1. hydroxylated wurtzite ZnO(0001) (5.6 bridging OH/nm²), surface Zn atom (bonded to 3 O, and to S of the adsorbate; 1.3 Å below the adsorbate-free surface's top heavy atom; one of 2 alike) beside the adsorbed product of the step OH* + EtSH → SEt* + H2O, surface coverage 0.92 nm⁻²: r2SCAN ΔSCF on r2SCAN+rVV10 geometries (remark: its lab check passed, but had no case like this; the slab has an unscreened polarization field; the product may have lower forms) final-state (screening) contribution to the Zn 2p3/2 binding energy shift from the substrate line -0.15 eV